First-principles data

K2VI4Br2 [C2/m]
functional: r²SCAN+U+rVV10
average Bader volume of K: 23.2 Å^3
average Bader volume of V: 10.3 Å^3
average Bader volume of I: 46.6 Å^3
average Bader volume of Br: 35.2 Å^3